First-principles data

PBEsol gives SrZnIn (space group C2/m) (on the lattice of CaZnIn) an average nearest-neighbor distance ⟨dNN⟩ of 2.829 Å and an avg. NN distance at the Sr site (16 neighbors) of 3.454 Å.
rVV10 gives V3ReS6Se2 (space group Imm2) a density of states N(E) averaged over approximately EF ± 0.4 eV of 0.268 states/eV per atom, a spin polarization near the Fermi level of -22.96 % and a maximum local spin moment of 0.798 μ_B.
PBE0-1/3 predicts that ScNaAs2O7 (space group #5) (+2% biaxial (001) strain at constant perpendicular cell length) has a theoretical energy band gap of 7.25 eV.
r2SCAN predicts that ordered Al0.5In0.5Se (space group #160) has a formation energy of -0.71 eV per atom.
PBEsol gives PtCePO (space group #129) (remark: doubtful) a refractive index at 193 nm of 2.125.
optB88-vdW gives Ag3Zn2F7 (space group I4/mmm) (at 8 GPa) a theoretical minimum direct band gap of 1.552 eV.
HSE06 predicts that YSb2O4Cl (space group P4/mmm) has a formation energy of -2.10 eV per atom.
mBJ gives C7H4F2Se (space group #11) (1 GPa) a harmonic average of the effective mass of holes over crystal directions of 0.812 m₀.
AM05 gives MgSc2Fe (space group P4/mmm) (remark: doubtful) a ⟨vF⟩ of 3.233 10⁵ m/s.
PET-OMAD-S+D3(BJ) (machine-learned potential) gives AgSbS16F6 (space group #15) (0.5 GPa) (remark: without LO-TO splitting) a highest-frequency Γ mode without LO–TO splitting of 621 cm-1.
BLYP gives Y3InS6 (space group Cmc21) a theoretical energy band gap of 2.05 eV.
As measured, unstrained Mg2Ge (cubic, Fm-3m) has a band gap of 0.55 eV. LDA predicts that anticotunnite dimagnesium germanide (+0.8% isotropic strain within the (001) plane) has a theoretical energy band gap of 0.00 eV.
optPBE-vdW gives Fe5Ga intermetallic (space group #123) a magnetic moment of 1.92 μB per atom.
rev-vdW-DF2 predicts that the cesium scandium telluride CsScTe2 (space group #194) has an average electron effective mass of 0.55 m₀.
Tersoff (force field) predicts that 87R-SiC (space group R3m) (+2.4% biaxial strain in the (11-20) plane) has a strain-induced change in total energy of 19.81 meV per atom and a direction-averaged in-plane stress σip (positive for tension) of 12.55 GPa.
SOGGA11 predicts that Zr4Ti2NbBi intermetallic (space group #38) has a theoretical energy band gap of 0.00 eV.